## Ru(0001) with no preadsorbed species, band of the Ru-O stretch of O bonded to Mo and Ru (mixed with the Mo-Cl stretch of Cl bonded to Mo; one mode per cell) at the reacting site after the step MoO2Cl2 → MoOCl2* + O*, in-plane cell area of 1.0 nm²
r2SCAN+rVV10 results
remark: such values missed their lab check in r2SCAN+rVV10; the product may have lower forms
harmonic wavenumber: 367 cm-1

## β-gallium oxide, Si(Ga)–Ti(Ga) complex, charge +1, at a 4-fold site of Ga and a 6-fold site of Ga, Cs symmetry, local vibrational mode: the 2nd highest of 4, mainly a stretch of O-Si
r²SCAN results
remark: its lab check passed, but had no case like this
harmonic wavenumber: 891 cm-1
harmonic wavenumber (³⁰Si in place of ²⁸Si at the defect's Si): 880 cm-1
harmonic wavenumber (¹⁸O in place of ¹⁶O at an O 1.65 Å from the defect's Si): 874 cm-1

## alpha-cristobalite SiO2 (101) surface carrying 4.9 × 10¹⁴ single silanols/cm², band of the Hf-O stretch of OH bonded to Hf (one mode per cell) at the reacting site after the step O-Hf(C5H5)(NMe2)(OH)* + H2O → O-Hf(C5H5)(OH)2* + HNMe2 (earlier: HfCp(NMe2)3 binds at O-H and loses NMe2 as HNMe2, then H2O replaces the grafted group's NMe2 with OH, releasing HNMe2), in-plane cell area of 1.6 nm²
PBEsol results
remark: such values missed their lab check in r2SCAN+rVV10; the product may have lower forms; less sure, as it couples to atoms that were held
harmonic wavenumber: 585 cm-1

## rutile germanium dioxide, F(O)–N(O) complex, charge 0, C2v symmetry, local vibrational mode: the 2nd highest of 2
RPBE at r2SCAN's lattice results
remark: its lab check passed, but had no case like this; may lie within the host's longitudinal optical band
harmonic wavenumber: 891 cm-1

## hydrogen-terminated silicon (100)-(2×1) with one hydrogen atom at each end of every dimer, band of the bend of SiH bonded to three Si (2 modes per cell) at the reacting site before the step Si-H* + B2H6 → Si-B2H5* + H2, in-plane cell area of 1.2 nm²
rev-vdW-DF2 results
harmonic wavenumber (intensity-weighted mean): 592 cm-1

## gallium nitride (GaN), S(N)–Zn(Ga) complex, charge 0, Cs symmetry, local vibrational mode: the 2nd highest of 3, in a phonon gap
HSE06 at r2SCAN's lattice results
remark: its lab check passed, but had no case like this
harmonic wavenumber: 412 cm-1

## CuAu-type In0.5Ga0.5As, Si(In)–Vac(In) complex, In and Ga in alternate (001) planes (the real alloy is mostly random), charge -1, Cs symmetry, local vibrational mode: the 2nd highest of 3
RPBE at r2SCAN's lattice results
harmonic wavenumber (64-site cell, one k-point): 337 cm-1

## β-Si3N4(0001) with 6.0 NH2 and 6.0 NH per nm², band of the free N-H stretch of hydrogen-bonded NH2 bonded to Si (one mode per cell) at the reacting site before the step N-HfCl(NH2)2* + NH3 → N-Hf(NH2)3* + HCl (earlier: HfCl4 binds at N-H and loses Cl as HCl, then NH3 replaces the grafted group's Cl with NH2, releasing HCl (twice)), 1.5 nm² cell
rev-vdW-DF2 results
remark: such values missed their lab check in r2SCAN+rVV10
harmonic wavenumber: 3444 cm-1

## hydrogen-terminated germanium (100)-(2×1) with one hydrogen atom at each end of every dimer, band of the C-H stretch of CH3 bonded to N (the higher in wavenumber of 2 such; one mode per cell) at the reacting site after the step Ge-H* + Hf(NEtMe)4 → Ge-NEtMe* + HfH(NEtMe)3, in-plane cell area of 1.3 nm²
rev-vdW-DF2 results
remark: the product may have lower forms
harmonic wavenumber: 2948 cm-1

## amorphous InGaZnO4 with 6.9 OH/nm², band of the bend of OH bonded to Ga (the higher in wavenumber of 2 such; one mode per cell) at the reacting site before the step O-GaMe2* + H2O → O-GaMe(OH)* + CH4 (earlier: GaMe3 binds at O-H and loses Me as CH4), in-plane cell area of 1.2 nm²
PBEsol results
remark: such values missed their lab check in r2SCAN+rVV10; one small patch, and a learned potential made the glass; noisy force constants
harmonic wavenumber: 1012 cm-1

## hydroxylated (-111) face of monoclinic-phase HfO2 with singly coordinated OH at 2.3 nm⁻² and bridging OH at 2.3 nm⁻², band of the symmetric C-H stretch of CH2 bonded to two C (mixed with the symmetric C-H stretch of CH3 bonded to C; one mode per cell) at the reacting site after the step O-H* + Si(nPr)Cl3 → O-Si(nPr)Cl2* + HCl, in-plane cell area of 1.3 nm²
PBEsol results
remark: such values missed their lab check in r2SCAN+rVV10; the product may have lower forms
harmonic wavenumber: 2947 cm-1

## Mo(110) with no preadsorbed species, band of the skeletal bend at CH bonded to two C and two Mo (mixed with the bend of CH bonded to two C and two Mo; the higher in wavenumber of 2 such; one mode per cell) at the reacting site before the step C5H5* + H* → CpH (earlier: CpH dissociates at a bond to H), in-plane cell area of 1.1 nm²
PBEsol results
remark: such values missed their lab check in r2SCAN+rVV10
harmonic wavenumber: 695 cm-1